Simulation summary

According to transition-state theory on PBEsol with r2SCAN+rVV10's prefactor, a single adatom of Pt at a step of type A (square microfacet) on Os(0001) (remark: the same calculation in r2SCAN+rVV10 missed its lab check on barriers) has a step-down hop rate per path at 25 °C of 21000 s⁻¹, a step-down hop rate per path at 100 °C of 830000 s⁻¹, a step-down hop rate per path at 250 °C of 5.4e+07 s⁻¹ and a step-down hop rate per path at 400 °C of 5.5e+08 s⁻¹.

At the HSE06 on r2SCAN geometries level, an O atom (bonded to 1 In, 1 Ga and 1 Zn; 2.63 Å from the defect) at an O vacancy with one H 4.1 Å away (charge -1; as H on metal; the missing O was bonded to 2 Ga and 1 Zn; the metals nearest to the vacant site are In at 2.0 Å, In at 2.1 Å, In at 2.4 Å, Ga at 2.8 Å and Ga at 3.5 Å) in non-crystalline InGaZnO4 (remark: such values missed their lab check; a learned potential made the glass; it may ionize in a larger cell; metals trap two of the electrons, and in HSE06 such forms are almost never as stable as charge +1) shows a ¹⁷O quadrupolar coupling constant C_Q of 5.98 MHz.

According to r2SCAN-D4/SMD//B3LYP-D4, Sn–O bond cleavage in Sn(OH)3-OSn(OH)3 (a cluster model of SnO2) by OH⁻ in aqueous solution (extra explicit H2O: 3, etchant: 1 mol/L, reaction type: hydrolysis) (remark: this method missed its lab check; includes the metal's uptake of water; the metal may hold too few waters; forms with a further bridge, which can be much lower, were left out) has a reactant-complex free energy at 25 °C, referenced to the free reactants of -160.9 kJ/mol, a transition-state Gibbs energy with respect to the separated reactants (Sn–O scission, 25 °C) of -115.5 kJ/mol and a Gibbs free energy of the product complex relative to the separated reactants at 25 °C of -117.1 kJ/mol.

According to HSE06 on r2SCAN geometries, an O atom (bonded to 2 Ga and 1 Zn; to 2 Ga and 2 Zn without the defect; 1.88 Å from the defect) at an O vacancy holding two H (charge +2; as one H on metal and a hydroxyl; the missing O was bonded to 3 Ga; nearest metals Ga at 1.8 Å, Ga at 2.0 Å, Ga at 2.2 Å, Ga at 3.1 Å and Zn at 3.6 Å) in amorphous Ga-Zn-O with Ga:Zn = 5:1 (remark: such values missed their lab check; a learned potential made the glass) has a ¹⁷O quadrupolar coupling constant C_Q of 5.86 MHz.